DFT results

Task: estimate the PBEsol+DMFT result for CoAl2S4 [I41/amd] (remark: not the ground state).
Answer: largest lasting moment of a d shell in the paramagnet 2.800 μB and largest instantaneous moment of a d shell 2.845 μB